| crystal | space group | system | method | ionization potential [eV] |
|---|---|---|---|---|
| orthorhombic LaTaO4 (100) | - | top layer LaTaO4, then LaTaO4, from the bulk band edges | HSE | 6.8 |
| Co2Sn3Te3 (11-20) | R-3, No. 148 | top layer 2 Sn, then 2 Te, from the bulk band edges | r²SCAN | 4.8 |